Computed values

At the SevenNet-0+D3(BJ) (machine-learned potential) level, La2MgO4 (Cmce, No. 64) shows a ΔE_f of -3.31 eV atom⁻¹.